First-principles data

Formula & Case & Functional & Hirshfeld charge of Pt in the first product [e] & Second-product H–H separation for the newly formed bond [Å] & MBO(H–H) for the new bond in product 2 \\
\hline
the gas-phase abstraction Pt(CH3)2(cod) + H → Pt(CH2)(CH3)(cod) + H2 & cod: 1,5-cyclooctadiene & ωB97X-D3(BJ) & 0.35 & 0.76 & 1.00 \\